Computed values

1. K2SI3Br3 (Fmm2), +1.6% biaxial strain in the (001) plane: GGA-PBEsol (remark: doubtful) hole effective mass m_h* harmonically averaged over directions 0.723 m₀
2. rhombohedral LaFCl2 (R3m), P = 8 GPa: rev-vdW-DF2 hole effective mass m_h* harmonically averaged over directions 0.866 m₀